## V3Sc2O8 [C2/m, no. 12]
r²SCAN results
volume per atom: 10.8 Å³ per atom

## chalcopyrite ZnGeP2 [I-42d]
r²SCAN results
E_rel (α-NaFeO2 type): 417 meV per atom

## half-Heusler RhZrSb
r²SCAN results
energy of the PbFCl-type phase relative to this phase: 267 meV per atom

## In3AgSb2Te2 [Fmm2, no. 42], NSP calculation
r²SCAN results
calculated Eg: 0.20 eV

## Tb3Rh2Cd3 [P-62m]
r²SCAN results
volume per atom: 22.4 Å³ per atom

## SnIrY [Pnma, no. 62]
r²SCAN results
energy cost of releasing solid yttrium: 2.09 eV per Y atom

## (21-31)-oriented AlCo4Ge3 surface [R3, no. 146]
r²SCAN results
γ_surf: 1.65 J m-2

## AsSeI [P21/c, no. 14]
r2SCAN+rVV10 results
bulk modulus B: 15 GPa